Computed values

Task: estimate the rev-vdW-DF2 result for the cyclic adsorbate CH(SiI)CHCHCHCH on the Si termination of TiSi(210) (lattice constants a > c > b).
Answer: closest I(ads)–Ti(surf) contact 2.88 angstrom, shortest Si-Si bond length at the adsorbate/surface interface 2.37 angstrom, closest Si(ads)–Ti(surf) contact 2.47 angstrom, I–Si bond length in the adsorbate 2.71 angstrom, Si–C bond length in the adsorbate 1.97 angstrom and maximum C–C bond distance in the adsorbate 1.49 angstrom

Q: What does r2SCAN+rVV10 give for SiI4 on unpassivated TiN(100) (0.86 intact molecules per nm²) (remark: partly dissociated, with a bond stretched by over 18%; at best metastable, as a reacted form is lower in r2SCAN+rVV10)?
A: The shortest bond length between an I atom of the adsorbate and an Ti atom of the surface is 2.85 angstrom, the shortest bond length between an Si atom of the adsorbate and an Ti atom of the surface is 2.68 angstrom and the largest-magnitude change in I-Si bond length on adsorption (signed) is 0.480 angstrom.